Simulation summary

transition-state theory on r2SCAN+rVV10 gives the reaction InMe3 → C3H8In* + H* (by C-H scission, on the surface's metal atoms; InMe3 = trimethylindium) at a full inhibitor layer of butanethiol (bound by BuSH → C4H9S* + ½ H2; 5.6 per nm²), less one molecule per cell, on bare (100) face of TiN (1.78 nm² cell, gas at 10 Pa) (remark: not checked against measurements; from a constrained structure, not a true saddle; its electronic state is in doubt; the reference layer relaxed to a lower form; with estimated vibrations) a log10 of the frequency factor for reaction of the adsorbed molecule in s⁻¹ at 250 °C of 10.6 and a log10(k/s⁻¹) from the adsorbed state at 250 °C of -12.0. transition-state theory on HSE06-D3(BJ)//r2SCAN+rVV10 predicts that H2 adsorbed on amorphous HfO2 with 6.7 OH per nm², carrying the product of Ru(chd)(CO)3 → Ru(chd)(CO)2* + CO (1.19 nm² cell) (remark: not checked against measurements; one patch of a glass that a learned potential made) has an Arrhenius activation energy for molecular desorption (250 °C) of 0.03 eV, a common logarithm of k_des in s⁻¹ for the molecularly adsorbed species leaving intact at 150 °C of 12.7, a common logarithm of k_des in s⁻¹ for the molecularly adsorbed species leaving intact at 250 °C of 12.8, a common logarithm of k_des in s⁻¹ for the molecularly adsorbed species leaving intact at 350 °C of 12.8 and a common logarithm of k_des in s⁻¹ for the molecularly adsorbed species leaving intact at 450 °C of 12.8. transition-state theory on r2SCAN+rVV10 predicts that tricarbonyl(trimethylenemethane)ruthenium adsorbed on a full inhibitor layer of (dimethylamino)dimethyl(octyl)silane (bound by SiMe2(nOct)(NMe2) → SiC12H28N* + ½ H2; 1.3 per nm²), less one molecule per cell, on bare (111) face of copper (1.48 nm² cell, gas at 10 Pa) (remark: not checked against measurements; with estimated vibrations) has a log10 of the equilibrium fractional coverage by the intact molecule at 250 °C, ignoring reactions of -1.9. optB88-vdW//r2SCAN+rVV10 predicts that the reaction SiH3(NiPr2) → SiH3* + NiPr2* (SiH3(NiPr2) = (diisopropylamino)silane) at a full inhibitor layer of butanethiol (bound by BuSH → C4H9S* + ½ H2; 6.1 per nm²) on bare W(110) (1.48 nm² cell) (remark: not checked against measurements; from a constrained structure, not a true saddle; the inhibitors move aside, over an unknown barrier) has an E_TS − E(separated reactants) of 6.96 eV, an activation energy E_a referenced to the adsorbed state of 7.49 eV and an E_TS(inhibited) − E_TS(uninhibited), each at its best site of 9.37 eV.